{"compound": "tetragonal ordered LaY2Sn0.5Si0.5C", "space_group": "I4/mmm", "method": "HSE06 hybrid DFT", "remark": "doubtful: the cell and its end members may not have kept one structure", "energy of mixing from Y6SnSiC2 and La6SnSiC2 in the Fm-3m structure [meV/atom]": 35.27}